Computed values

According to r2SCAN shifted to the HSE06 gap, henmilite (Ca2Cu[B(OH)4]2(OH)4) in P-1 has a refractive index (589 nm, 9° from c) of 1.55, an index of refraction at 22° to the a-axis for a wavelength of 589 nm of 1.59 and an index of refraction at 20° to the b-axis for a wavelength of 589 nm of 1.60.